## Y8Ti in I4/mmm, (101) surface, 8.8 Å film
PET-MAD-S 1.6 (machine-learned potential) results
surface energy γ: 1.05 J m⁻²

## Zr2PbO2 in I4/mmm, neutral B interstitial, 25-atom cell
HSEsol results
N(E) within ~0.4 eV of E_F: 0.237 states/eV per atom

## Pb4S2SeTe in Pm, neutral Te vacancy, 32-atom cell, from the pure elements
r2SCAN+SOC results
remark: doubtful: it includes the strain energy of another functional's geometry
formation energy E_f: 1.54 eV

## CaCu4La2Si4 in No. 71, neutral Cu vacancy defect (4-fold site), relative to the pure elements, supercell of 33 atoms
r2SCAN+SOC results
remark: doubtful: it includes the strain energy of another functional's geometry
formation energy E_f: 1.34 eV

## hexagonal yttrium disilicide
DFT-PBEsol results
N(E) within ~0.4 eV of E_F: 0.523 states/eV per atom

## Cl2CuFRb in No. 140, (100) surface plane, 3.6 Å slab
HSE12s results
remark: doubtful: it includes the strain energy of another functional's geometry
surface energy γ: 0.16 J m⁻²

## Ge4La2PdRh in No. 38, (110) surface plane, 7.7 Å slab
DFT-PBEsol results
N(E) within ~0.2 eV of E_F: 0.572 states/eV per atom

## Fe2Ga in No. 11
DFT-r2SCAN results
average volume per atom: 12.5 Å3/atom

## Be3HgS4 in P-43m
DFT-HSE06 results
hole effective mass (harmonic mean over directions): 0.515 mₑ
Hill shear modulus: 43.04 GPa
aggregate Young's modulus Y (VRH): 110.8 GPa
elastic stiffness coefficient c11: 130.9 GPa
elastic stiffness coefficient c12: 64.66 GPa
elastic stiffness coefficient c44: 51.29 GPa

## Ba5Nb4O15 in No. 164
DFT-PBEsol results
formation energy: -3.02 eV per atom

## AgLa2NiZn in No. 11, (010) surface plane, 6.7 Å slab
DFT-r2SCAN results
N(E) within ~0.2 eV of E_F: 0.813 states/eV per atom

## AlInN4Sc2 in No. 25, Sn substitutional on Sc (site 2 of 4), dopant: Sn, 25%
DFT-r2SCAN results
remark: doubtful
theoretical largest energy gap near the Fermi level: 1.435 eV

## IrNiSi in F-43m, Zn substituting for Si, 1 in 8
SOGGA results
N(E) within ~0.4 eV of E_F: 0.528 states/eV per atom

## L10 RhV
DFT-r2SCAN results
N(E) within ~0.4 eV of E_F: 1.019 states/eV per atom

## SrZn2AlSi in I4mm, (100) surface, 10.6 Å film
r2SCAN+D3(BJ) results
WF: 3.54 eV

## HfTa2Nb3C6 in P3m1, P substituting for C (site 5 of 6), 1 in 24
DFT-r2SCAN results
remark: doubtful
substitution energy: 1.35 eV

## C5Ta4Zr in No. 139, (001) surface plane, 11.2 Å slab
DFT-HSE06 results
remark: doubtful: it includes the strain energy of another functional's geometry
surface energy γ: 1.87 J m⁻²

## δ′-SrSiO3 in P21/c, H substituting for O (site 3 of 6), 1 in 24
MS1 results
M_tot per cell: 1.003 μB
highest spin moment of any atom: 0.197 μB

## InN3O6Tl2 in No. 5
DFT-r2SCAN results
remark: doubtful: the cell and its end members may not have kept one structure
mixing enthalpy with respect to P3121 TlNO2 and P3121 InNO2: -1.581 meV per atom

## AlCoCu5 in No. 160
EAM (force field) results
bulk modulus B_0: 98 GPa

## LiNi2Si in No. 225, (110) surface plane, 3.9 Å slab
DFT-r2SCAN results
surface energy γ: 1.20 J m⁻²

## AuCuMg3PdY3 in No. 143
DFT-r2SCAN results
N(E) within ~0.4 eV of E_F: 0.728 states/eV per atom

## CoCu5Pt4 in No. 2, (100) surface plane, 8.5 Å slab
MACE-MPA-0 (machine-learned potential) results
surface energy γ: 1.62 J m⁻²

## Ba2CeO6Pt in No. 225, neutral Ce vacancy defect, 40-atom simulation cell
DFT-r2SCAN results
highest spin moment of any atom: 0.370 μB

## Bi3P6Sb5Se2 in No. 8
DFT-HSE06 results
remark: doubtful: it relaxed to a cell whose proportions differ from the given one's by over 8%
average volume per atom: 25.6 Å3/atom

## SSe3Sn2 in No. 31, atomically thin sheet, 2-layer slab
HSEsol results
remark: doubtful
ionization potential: 6.54 eV

## TiVRuSn in F-43m, (110) surface, 8.9 Å film
vdW-DF-cx results
remark: doubtful: it includes the strain energy of another functional's geometry
surface energy γ: 2.18 J m⁻²

## CrMoSc2 in No. 99, neutral Mo vacancy defect, 32-atom simulation cell
DFT-PBEsol results
N(E) within ~0.4 eV of E_F: 1.116 states/eV per atom

## Al2GaN5Sc2 in No. 160, Cd substitutional on Al (site 2 of 2), 1/8 substitution
DFT (LDA) results
remark: doubtful: it includes the strain energy of another functional's geometry
substitution energy: 6.15 eV

## In8IrLa2 in No. 123, neutral In self-interstitial, 33-atom simulation cell
SOGGA results
N(E) within ~0.4 eV of E_F: 0.424 states/eV per atom

## MgN2Zr in No. 141, (101) surface plane, 12.0 Å slab
DFT-PBEsol results
surface energy γ: 1.63 J m⁻²

## AlAs2Ga6P5 in No. 8, neutral P vacancy defect (site 5 of 5), 42-atom simulation cell
DFT-PBEsol results
remark: doubtful: the moment doesn't fit the electron count, so bands are partly filled on this k-mesh
M_tot per cell: 0.888 μB
highest spin moment of any atom: 0.110 μB